Computed values

Y3Sc2GaN6 [No. 12] was studied in DFT-PBEsol, where its bulk modulus equals 182 GPa. Within DFT-r2SCAN, Na4Ni5Pd [No. 8] (remark: doubtful) is found to have a bulk modulus of 55 GPa.